PbTe3 [P4/mmm], interstitial B; r²SCAN+rVV10; binding energy of a single interstitial B atom: -1.19 eV; ΔV_rel(B_i): 74.7 Å3; total magnetic moment of the cell with one extra B atom relative to the pristine cell: 0.00 Bohr magnetons
α-Co [P6₃/mmc], interstitial boron; DFT (r2SCAN); binding energy of a single interstitial B atom: -0.65 eV; ΔV_rel(B_i): 11.5 Å3; total magnetic moment of the cell with one extra B atom relative to the pristine cell: 1.47 Bohr magnetons
tetragonal Hf₃Ge₂ [P4/mbm], interstitial boron; DFT (PBEsol); binding energy of a single interstitial B atom: 0.42 eV; ΔV_rel(B_i): 6.3 Å3; total magnetic moment of the cell with one extra B atom relative to the pristine cell: 0.00 Bohr magnetons
trigonal Bi₂Mg₄O₉ [P3̄c1], interstitial boron; DFT (r2SCAN) (remark: with the framework broken); binding energy of a single interstitial B atom: 3.18 eV
tetragonal Gd₂Mo₃O₁₂, interstitial boron; DFT (r2SCAN); binding energy of a single interstitial B atom: -0.72 eV; ΔV_rel(B_i): -2.6 Å3; total magnetic moment of the cell with one extra B atom relative to the pristine cell: 1 Bohr magnetons
Ti3Pt7 [C2/m], interstitial B; DFT (r2SCAN); binding energy of a single interstitial B atom: -1.16 eV; ΔV_rel(B_i): 8.5 Å3; total magnetic moment of the cell with one extra B atom relative to the pristine cell: 0.00 Bohr magnetons
monoclinic Nb₆C₅, interstitial boron; DFT (r2SCAN); binding energy of a single interstitial B atom: -0.10 eV; ΔV_rel(B_i): 2.6 Å3; total magnetic moment of the cell with one extra B atom relative to the pristine cell: 0.00 Bohr magnetons
orthorhombic Sr₂RhO₃ [Immm], interstitial boron; DFT (r2SCAN) (remark: sensitive to the k-mesh, may include the filling of a band); binding energy of a single interstitial B atom: 0.04 eV
TiGeSi [C2/c], interstitial B; DFT (r2SCAN); binding energy of a single interstitial B atom: -1.24 eV; ΔV_rel(B_i): 5.5 Å3; total magnetic moment of the cell with one extra B atom relative to the pristine cell: 0.00 Bohr magnetons
monoclinic Y₃Zn₇Ga₄ [C2/m], interstitial boron; DFT (r2SCAN) (remark: with the framework broken); binding energy of a single interstitial B atom: -1.28 eV
cubic Ba₂NiUO₆ [Fm3̄m], interstitial boron; r²SCAN+U; binding energy of a single interstitial B atom: 1.33 eV; ΔV_rel(B_i): 23.2 Å3; total magnetic moment of the cell with one extra B atom relative to the pristine cell: 3 Bohr magnetons
rhombohedral Ti₂In₂N [R3̄m], interstitial boron; DFT (r2SCAN); binding energy of a single interstitial B atom: -1.60 eV; ΔV_rel(B_i): 2.7 Å3; total magnetic moment of the cell with one extra B atom relative to the pristine cell: 0.00 Bohr magnetons
CaNbB4 [P6/mmm], interstitial B; DFT (r2SCAN); binding energy of a single interstitial B atom: -3.54 eV; ΔV_rel(B_i): 8.2 Å3; total magnetic moment of the cell with one extra B atom relative to the pristine cell: 0.00 Bohr magnetons
weberite-type La₃TaO₇, interstitial boron; DFT (r2SCAN); binding energy of a single interstitial B atom: -3.25 eV; ΔV_rel(B_i): 23.8 Å3; total magnetic moment of the cell with one extra B atom relative to the pristine cell: 1 Bohr magnetons
orthorhombic IrPt₃Al₂ [Pmma], interstitial boron; DFT (r2SCAN); binding energy of a single interstitial B atom: -0.36 eV; ΔV_rel(B_i): 11.8 Å3; total magnetic moment of the cell with one extra B atom relative to the pristine cell: 0.00 Bohr magnetons
orthorhombic Ti₅P₃ [Pnma], interstitial boron; DFT (r2SCAN); binding energy of a single interstitial B atom: -0.98 eV; ΔV_rel(B_i): 7.7 Å3; total magnetic moment of the cell with one extra B atom relative to the pristine cell: 0.00 Bohr magnetons